DFT results

Compound & Theory & Remark & Valence offset (film less substrate) [eV] & Conduction offset (film less substrate) [eV] \\
\hline
WSe$_{2}$(0001)/Hf$_{2}$N$_{2}$S(0001) heterointerface & r²SCAN+rVV10 with HSE06 band edges & - & 1.02 & 0.684 \\
TiPtGe(110)/ZnTe(110) heterointerface & r²SCAN+rVV10 with HSE06 band edges & - & 0.743 & 0.213 \\
Zn$_{2}$SiO$_{4}$(21$\bar{3}$1)/GeSb$_{2}$Te$_{4}$(0001) heterointerface & r²SCAN+rVV10 with HSE06 band edges & - & -2.62 & 2.00 \\
R-3m AgScO2(01-12) on Fm-3m PbS(100) & r²SCAN+rVV10 with HSE06 band edges & - & -1.60 & 1.48 \\
InSb(110)/NaCl(100) heterointerface & r²SCAN+rVV10 with HSE06 band edges & - & 2.98 & -3.62 \\
CaCl$_{2}$(010)/B$_{6}$P(10$\bar{1}$1) heterointerface, coincidence cell 2 & r²SCAN+rVV10 with HSE06 band edges & - & -2.71 & 1.13 \\
CoF$_{2}$(110)/4H SiC(10$\bar{1}$0) heterointerface & r²SCAN+rVV10 with HSE06 band edges & - & -1.31 & 0.516 \\
ZnGeP$_{2}$(100)/BaSe(100) heterointerface & r²SCAN+rVV10 with HSE06 band edges & - & 1.10 & 0.301 \\
SrTa$_{2}$O$_{6}$(100)/ZnGeAs$_{2}$(110) heterointerface, coincidence cell 2 & r²SCAN+rVV10 with HSE06 band edges & - & -4.72 & -0.935 \\
KLaS$_{2}$(10$\bar{1}$4)/cubic GeTe(100) heterointerface & r²SCAN+rVV10 with HSE06 band edges & - & -2.49 & 0.669 \\
SiC(110) [F$\bar{4}$3m]/InP(110) heterointerface & r²SCAN+rVV10 with HSE06 band edges & - & -1.09 & -0.249 \\
Cmce KO(010) on Fm-3m CaSe(100) & r²SCAN+rVV10 with HSE06 band edges & - & -1.44 & -0.0470 \\
PrSF(001)/CdBr$_{2}$(0001) [4H polytype] heterointerface & r²SCAN+rVV10 with HSE06 band edges & 4f levels left out & 1.13 & -0.683 \\
P-3m1 CaMg2Sb2(0001) on Pm-3m SrTiO3(100) & r²SCAN+rVV10 with HSE06 band edges & - & 3.37 & 1.21 \\
Pm-3m BaZrO3(110) on Fm-3m HfO2(110), fit 2 & r²SCAN+rVV10 with HSE06 band edges & - & -0.365 & -1.12 \\
BAsO$_{4}$(100)/InGaP$_{2}$(112) [zincblende (110)] heterointerface & r²SCAN+rVV10 with HSE06 band edges & - & -5.02 & -0.0539 \\